[r2SCAN+rVV10] clean Cu(111) surface, HfI4 adsorbed on a full inhibitor layer of acetylacetone (enol) (bound by Hacac → C5H7O2* + ½ H2; 2.7 per nm²), surface cell area 1.48 nm² (remark: it binds more strongly between the inhibitors): minimum I(molecule)–H(inhibitor) distance = 3.18 Å, Hf height of the precursor above the pristine layer's top heavy atom = 3.7 Å, net Bader charge of the adsorbed molecule = -0.02 e